First-principles data

Formula; Symmetry; Functional; Calculated max. energy gap near EF [eV]; Calculated E_gap (HOMO-LUMO) [eV]
Ir3CoHf4Sb4; P-43m; PBEsol; 1.208; 1.208